Simulation summary

Within rev-vdW-DF2//r2SCAN+rVV10, the etch step *Ga + *AsH + HCl(g) + H2O(g) → *Ga-Cl + *AsH-H + H2O(g) (HCl splitting its H-Cl bond over Ga and AsH, with H2O as the proton's relay) on GaAs(100)-(2×2), ending in As dimers with one H each (1.28 nm² cell) (remark: not checked against measurements) is found to have an E(TS) − E(adsorbed state) of 0.77 eV, an energy of the TS referenced to the separated reactants of 0.10 eV and a reverse barrier height referenced to the adsorbed products of 1.10 eV.
Within HSE06+rVV10 on r2SCAN+rVV10 geometries, Cd/InSe monolayer with one upper-face Se monovacancy (one Cd atom, no substrate) (remark: the same calculation in r2SCAN+rVV10 missed its lab check) is found to have a relative energy of the permeation transition state (reference: isolated atom) of 0.95 eV and a transition-state energy for passing through the sheet, relative to an adatom on the pristine sheet of 1.16 eV.
gaseous BMe2(hfac)⁺ (doublet, cation of: (hexafluoroacetylacetonato)dimethylborane) was studied in ωB97X-D3(BJ), where its q_Hirshfeld(B) equals 0.22 e, its Hirshfeld charge q of the least positively charged methyl ligand equals 0.15 e, its most positive Hirshfeld partial charge among the CH3 ligands equals 0.19 e, its Hirshfeld charge on the hfac ligand equals 0.43 e, its integrated spin density on the B atom (Hirshfeld partitioning) equals 0.17 and its lowest spin population on any one methyl ligand from Hirshfeld analysis equals 0.29.
Within optB88-vdW//rev-vdW-DF2, the cleavage of HCHO* into HCO* and H* on the (0001) face of ruthenium predosed with 1.9 chd per square nanometre (1.59 nm² cell, chd: 1,3-cyclohexadiene) (remark: the same calculation in rev-vdW-DF2 missed its lab check on clean surfaces' barriers; an adsorbed state may be short-lived) is found to have a reverse reaction barrier with respect to separately adsorbed products of 0.39 eV.
the reaction SiH3CH3* → CH3* + SiH3* on Si-terminated TaSi2(10-12) precovered with 7.9 Br per nm² (1.53 nm² cell) was studied in r2SCAN+rVV10//rev-vdW-DF2 (remark: the same calculation in rev-vdW-DF2 missed its lab check on clean surfaces' barriers; the layer has a lower arrangement that the search missed; the surface itself rearranges; the layer rearranges into a higher form than its reference, and a lower one may exist; may include a further rebuilding of the surface), where its energy of the activated complex relative to the reactant in the gas phase equals 3.95 eV.
Within r2SCAN+rVV10, a C atom (in C2H5S; bonded to 2 H, C and S) of reacted EtSH (split into C2H5S (on Zn) and H (on O)) on adsorbate-free wurtzite-type ZnO(10-10) (coverage 0.75 per nm²) (remark: other products may be lower) is found to have a bonded C–H distance of 1.09 angstrom, a carbon–carbon bond length of 1.52 angstrom, a bonded C–S distance of 1.83 angstrom and a height z (z = 0 at the top heavy atom of the adsorbate-free surface) of 3.1 angstrom.
BF3 adsorbed on bare InP(110) (coverage 0.68 per nm², intact) was studied in HSE06-D3//r2SCAN+rVV10 (remark: the same calculation in r2SCAN+rVV10 missed its lab check), where its electronic adsorption energy ΔE_ads, exothermic negative equals -0.76 eV.
wurtzite CdSe (P6₃mc) containing 1.1×10²¹ cm⁻³ of Cl on the Se site (6.25% substitution) (periodic array of neutral dopants, at the undoped r2SCAN+rVV10 lattice, no spin-orbit coupling) was studied in TASK on r2SCAN geometries (remark: not checked against measurements), where its number of conduction-band electrons per donor equals 1.
Within r2SCAN, an O atom (bonded to 2 In and 2 Ga; 3.61 Å from the defect) at an O vacancy (charge 0; the missing O was bonded to 2 In and 2 Ga; nearest metals In at 1.8 Å, Ga at 1.8 Å, In at 2.1 Å, Ga at 2.3 Å and Ga at 3.7 Å) in amorphous ternary oxide containing indium and gallium in a mole ratio of 2 to 1 (remark: not checked against measurements; a learned potential made the glass; with the core hole its sign may differ) is found to have an initial-state O 1s binding energy relative to the average for oxygen in the defect-free film of 0.37 eV and an O 1s BE shift (initial state only, same atom, defective minus pristine) of -0.23 eV.
Tc on Ga's site in monoclinic Ga2O3 (charge +2, spin 1, on the Ga site with 6 O at a mean 2.00 Å, about C1 symmetry, nucleus: Tc with 6 O at 1.84 to 2.05 Å, part of the defect and with the most spin) was studied in r2SCAN on HSE06 geometries (remark: transition-metal guests' couplings missed their lab check; the orbital term is left out, and may be large), where its a_iso for technetium-99 equals -323 MHz and its technetium-99 anisotropic hyperfine coupling b (A∥ = a + 2b) equals 57.9 MHz.
Within transition-state theory on HSE06-D3(BJ)//r2SCAN+rVV10, the reaction O-H* + Si2Cl6 → O-Si(SiCl3)Cl2* + HCl (first ligand exchange; SiCl3 = trichlorosilyl) on GaN(0001), with OH on three in four of the top Ga atoms and H2O on the rest (1.05 nm² cell) (remark: r2SCAN+rVV10 missed its lab check on barriers; the polar slab has an unscreened field) is found to have a log10 of the number of barrier crossings per second per free site from the gas at 1 Torr, 100 °C of -0.5, a log10 of the number of barrier crossings per second per free site from the gas at 1 Torr, 200 °C of -0.5, a log10 of the number of barrier crossings per second per free site from the gas at 1 Torr, 300 °C of -0.5 and a log10 of the number of barrier crossings per second per free site from the gas at 1 Torr, 400 °C of -0.4.
An I atom (bonded to 2 Ni of the surface) of reacted HfI4 (split into HfI2 (on Ni and Si), I (on Ni) and I (on Si)) on bare Pnma-NiSi(010) (shortest cell edge along b) (coverage 0.89 per nm²) was studied in PBEsol ΔSCF on r2SCAN+rVV10 geometries (remark: not checked against measurements; the thin slab distorts; the surface is metastable, as it has a lower form; other products may be lower), where its I 3d5/2 binding energy shift relative to I bonded to Hf in gas-phase HfI4 (work function of the adsorbate-free surface added) equals -2.58 eV.